Computed values

[r²SCAN] Ag2(NO3)Cl (Pnma, orthorhombic): electron band mass = 1.40 m0
[r²SCAN] MgSi2B12 (Pnma, orthorhombic): electron band mass = 0.73 m0
[r²SCAN] Cs3CaZn2F9 (P-3m1, trigonal): electron band mass = 0.53 m0
[r2SCAN+rVV10] C10H8MnN14 (P-1, triclinic): electron band mass = 15.00 m0
[r2SCAN+rVV10] Sr2CuAgSb2 (P-6m2, hexagonal): electron band mass = 0.30 m0
[r2SCAN+U] CaCrP2O7 (P-1, triclinic): electron band mass = 29.00 m0
[r²SCAN] RbAg3Cd4F12 (Im-3, cubic): electron band mass = 0.46 m0
[r²SCAN] LiAgCu2Cl4 (I-42m, tetragonal): electron band mass = 0.38 m0
[r²SCAN] RbAgHfS3 (P21/m, monoclinic): electron band mass = 0.90 m0
[r2SCAN+rVV10] Al2Se2ICl (Cm, monoclinic): electron band mass = 0.43 m0
[r2SCAN+rVV10] K2CdSnBr6 (R3, rhombohedral): electron band mass = 0.42 m0
[r2SCAN+rVV10] K2TlDyI6 (R3, rhombohedral): electron band mass = 0.97 m0
[r2SCAN+U] CeYCl5 (P21/m): electron band mass = 16.00 m0
[r²SCAN] alumina (Al2O3) (C2/m, monoclinic): electron band mass = 0.41 m0
[r2SCAN+rVV10] RbCuIrCl6 (C2, monoclinic): electron band mass = 20.00 m0
[r²SCAN] La8Si5ON14 (P-1, triclinic): electron band mass = 6.50 m0